Simulation summary

imidazole adsorbed on amorphous Si3N4 with 4.3 NH2 and 4.3 NH per nm², associative (non-dissociative) adsorption at 0.86 nm⁻²
functional: r2SCAN+rVV10
remark: one small patch, and a learned potential made the glass; the surface is metastable, as it has a lower form
net Bader charge on the adsorbate: -0.02 e
vacuum level shift on adsorption: 0.49 eV